Simulation summary

crystal	space group	system	method	remark	result
MoAl5	P6322	-	v2-sregTM	-	density of states within about 0.4 eV of the Fermi energy 0.189 states/eV per atom
CuAl$_2$Se$_4$	No. 121	(101)-oriented surface, d$_{slab}$ = 9.5 Å	LDA	doubtful: it includes the strain energy of another functional's geometry	specific surface energy 0.8 J/m2
MnFe$_7$	No. 65	(100)-oriented surface, d$_{slab}$ = 6.9 Å	PBEsol	doubtful	total magnetic moment per atom 2.4 μB/atom
Ni$_2$Cu$_7$	No. 189	neutral Cu vacancy defect (Vac$_{Cu}$) (11-fold site), 27-atom host supercell	PBEsol+DMFT	-	max. long-lived d moment (PM state) 0.217 Bohr magnetons; largest unscreened (instantaneous) d-shell local moment 0.973 Bohr magnetons
Mg2SeTe	P3m1	(11-20) surface, 8.8 Å film	HISS	-	calculated smallest direct gap 3.773 eV
MgAu$_2$AgAl$_2$	No. 164	(10-10)-oriented surface, d$_{slab}$ = 11.6 Å	PBEsol	-	calculated band gap 0.0 eV
MgY4AuZn2	R-3m	Ag substituting for Mg, 1 in 4	r²SCAN	-	a-axis length 5.110 Å; unit cell dimension c 25.07 Å; average distance from the dopant site to its 14 nearest neighbors 3.319 Å; relative change in mean atomic volume -0.801 %
TaMo$_3$Se$_6$Te$_2$	No. 8	-	HSEsol	-	density of states within about 0.4 eV of the Fermi energy 0.301 states/eV per atom